Calculated properties

- the reaction CH3C(CH3)O* → CH3C(CH2)O* + H* on Mo(110): r2SCAN+rVV10//rev-vdW-DF2 (remark: the same calculation in rev-vdW-DF2 missed its lab check) activation energy (Ea) relative to the adsorbed reactant state 0.42 eV, ETS relative to the gas-phase reactant -1.73 eV
- clean (0001)-oriented α-Al₂O₃ surface, C atom (bonded to H and 2 C, and to Al of the surface) of intact adsorbed benzene, adsorbate coverage of 0.73 per nm²: r2SCAN ΔSCF on r2SCAN+rVV10 geometries BE(C 1s) relative to E_vac of the surface prior to adsorption (single-line experimental calibration) 290.57 eV
- HfZrO4 (Pc), interstitial H next to interstitial O, polar orthorhombic phase, Hf and Zr in alternate (001) planes, charge -1, at a 3-fold site of O, C1 symmetry, local vibrational mode: the 3rd highest of 3 found about its light atoms, a bend or wag of H across its bond to O: r²SCAN (remark: further local modes may be missing) harmonic wavenumber shift Δν on substituting ¹⁸O for ¹⁶O at the defect's oxygen site -1.4 cm^-1
- Si₂H₆(ads) on C54-TiSi₂(111) (Si-term., 8.8 Br/nm² preadsorbed), periodic surface cell of 1.36 square nanometres: RPBE//rev-vdW-DF2 (remark: the same calculation in rev-vdW-DF2 missed its lab check on clean surfaces; the surface itself rearranges; an adsorbed state may be short-lived; the layer has a lower arrangement that the search missed; may include a further rebuilding of the surface; the layer is metastable; it binds differently on the clean surface) adsorption energy relative to that on the clean surface (positive = destabilized) -0.05 eV